{"compound": "Hf3BN2", "space_group": "Immm", "method": "DFT (r2SCAN)", "energy of formation [eV per atom]": -1.57}
{"compound": "TiNbS", "space_group": "P4/nmm", "method": "rev-vdW-DF2", "energy of formation [eV per atom]": -0.97}
{"compound": "Ta7HfSbTeO25", "space_group": "Amm2", "method": "hybrid DFT (HSE06)", "energy of formation [eV per atom]": -2.56}
{"compound": "Cs4Tl2Ti2O7", "space_group": "P21/c", "method": "DFT (r2SCAN)", "energy of formation [eV per atom]": -2.20}
{"compound": "GeSb2I2", "space_group": "R-3m", "method": "HSE06+D3", "energy of formation [eV per atom]": -0.12}
{"compound": "V3Bi2Cs3O12", "space_group": "R-3c", "method": "DFT (r2SCAN)", "energy of formation [eV per atom]": -2.22}
{"compound": "Bi6SnPbLiNa", "space_group": "P2_1/m", "method": "r2SCAN+rVV10", "energy of formation [eV per atom]": -0.10}
{"compound": "Y3InBi4", "space_group": "Pm-3m", "method": "DFT (r2SCAN)", "energy of formation [eV per atom]": -0.77}
{"compound": "InZn2LiS4", "space_group": "I-42m", "method": "DFT (r2SCAN)", "energy of formation [eV per atom]": -1.05}
{"compound": "Hg7Se2", "space_group": "P-4m2", "method": "r2SCAN+rVV10", "energy of formation [eV per atom]": 0.01}
{"compound": "AlN", "space_group": "Fm-3m", "method": "DFT (r2SCAN)", "energy of formation [eV per atom]": -1.46, "experiment": "AlN (hexagonal, P63mc): formation enthalpy -318 kJ/mol (298 K)"}
{"compound": "Sc3La3Sb5Te", "space_group": "P3m1", "method": "DFT (r2SCAN)", "energy of formation [eV per atom]": -1.36}
{"compound": "GaLuO3", "space_group": "P2_1/c", "method": "r2SCANh", "energy of formation [eV per atom]": -2.98}
{"compound": "PaB12", "space_group": "Fm-3m", "method": "DFT (r2SCAN)", "energy of formation [eV per atom]": -0.30}
{"compound": "Zn4Ca2BaON4", "space_group": "R-3m", "method": "DFT (r2SCAN)", "energy of formation [eV per atom]": -0.88}
{"compound": "BeCu2O2", "space_group": "I4_1/acd", "method": "DFT (r2SCAN)", "energy of formation [eV per atom]": -1.33}
{"compound": "Sr2OBr2", "space_group": "Ibam", "method": "DFT (r2SCAN)", "energy of formation [eV per atom]": -2.68}
{"compound": "ScAsS", "space_group": "P2_1/m", "method": "DFT (r2SCAN)", "energy of formation [eV per atom]": -1.46}
{"compound": "Cr2O4F", "space_group": "C2/c", "method": "DFT (r2SCAN)", "energy of formation [eV per atom]": -2.18}
{"compound": "Bi2SnCuCo3Zr3", "space_group": "P3m1", "method": "r2SCAN+rVV10", "energy of formation [eV per atom]": -0.35}
{"compound": "V3Ir2CrO12", "space_group": "Cmmm", "method": "r2SCAN+U", "energy of formation [eV per atom]": -1.92}
{"compound": "InBiRbF6", "space_group": "F-43m", "method": "DFT (r2SCAN)", "energy of formation [eV per atom]": -2.52}
{"compound": "Ir2VScSb2", "space_group": "I-42d", "method": "DFT (r2SCAN)", "energy of formation [eV per atom]": -0.81}
{"compound": "NaMnInF6", "space_group": "P42nm", "method": "r2SCAN+U", "energy of formation [eV per atom]": -2.93}
{"compound": "BeSi3H6", "space_group": "P-1", "method": "DFT (r2SCAN)", "energy of formation [eV per atom]": 0.01}
{"compound": "double perovskite MoMgBa2O6", "method": "r2SCAN+U", "energy of formation [eV per atom]": -2.87}
{"compound": "Ba12Rh5Ag", "space_group": "C2/m", "method": "r2SCAN+rVV10", "energy of formation [eV per atom]": -0.16}
{"compound": "TaTiKO5", "space_group": "Pnma", "method": "DFT (r2SCAN)", "energy of formation [eV per atom]": -3.06}
{"compound": "NiCo3", "space_group": "P6_3/mmc", "method": "DFT (r2SCAN)", "energy of formation [eV per atom]": -0.02}
{"compound": "Li3Mn4CoNi4Ge4", "space_group": "P-43m", "method": "DFT (r2SCAN)", "energy of formation [eV per atom]": -0.32}
{"compound": "Ag2GeTe2Se", "space_group": "Cmc2_1", "method": "r2SCAN+rVV10", "energy of formation [eV per atom]": -0.08}
{"compound": "Sc2PdB3C3Bi", "space_group": "P3", "method": "DFT (r2SCAN)", "energy of formation [eV per atom]": -0.45}